{"formula": "HfZrBr8", "sg": "P2", "xc": "rev-vdW-DF2", "mixing enthalpy with respect to P2/c ZrBr₄ and P2/c HfBr₄ [meV per atom]": -0.088}